DD-r²SCAN gives Pd$_{Hf}$ in monoclinic hafnium(IV) oxide (total magnetic moment 1 μB for q = -1 and 0 μB for q = -2, metastable configuration at q = -2) (remark: a lower electronic state was found; such values missed their lab check) a full width at half maximum of the emission band at 0 K for electron capture at charge -1 of 0.54 eV.